Calculated properties

compound  system  theory  remark  Mg(film)–Ta(electrode) contacts per unit interface area [per nm²]  shortest Mg(film)–Ta(electrode) distance [Å]  average Mg(film)–Ta(electrode) contact distance [Å]
a shorted capacitor of wurtzite Zn0.67Mg0.33O (0001) between Ta-ended TaN(111) electrodes  8 cation planes thick, ordered alloy with zigzag chains of the rarer cation, rock-salt TaN strained to fit the film, single domain, at the interface that the polarization points away from  r2SCAN+rVV10  not checked against measurements; an interface reacted  11.0  3.12  3.25